Computed values

According to r²SCAN+rVV10//rev-vdW-DF2, ring-closed C(C(C)(CH3))CHCC(CH2)CHCH adsorbed on ruthenium (0001) (remark: the same calculation in rev-vdW-DF2 missed its lab check) has a formation energy (against CH4(g) and H2(g)) of 9.02 eV.